At the DD-r2SCAN level, a Rh_Ga center in indium gallium zinc oxide InGaZnO4 (P2/m) (ordered cations, spin moment of 1 μB in the +1 charge state and 2 μB in the 0 charge state) (remark: such values missed their lab check) shows a reorganization energy in charge state +1, from the optimized geometry of charge state 0 of 1.15 eV, a dimensionless Huang–Rhys coupling constant S for the defect relaxing in charge state +1 from its charge 0 geometry of 30, a ħω_eff, charge state q = +1, along the +1/0 configuration coordinate of 33 meV, a reorganization energy in charge state 0, from the optimized geometry of charge state +1 of 1.30 eV, a dimensionless Huang–Rhys coupling constant S for the defect relaxing in charge state 0 from its charge +1 geometry of 35 and a ħω_eff, charge state q = 0, along the +1/0 configuration coordinate of 33 meV.
At the HSE06 level, (Be, Hf)-codoped w-GaN with Be on 12.5% and Hf on 12.5% of cation sites (cell and ions relaxed to zero stress, one Ga36Be6Hf6N48 SQS cell, single ferroelectric domain) (remark: not checked against measurements) shows an elastic modulus C11 of 324 GPa, an elastic modulus C12 of 134 GPa, an elastic modulus C13 of 119 GPa, an elastic modulus C33 of 290 GPa and an elastic modulus C44 of 92 GPa.